* Zn3SSeTe (Imm2): PBEsol formation energy per atom -0.59 eV/atom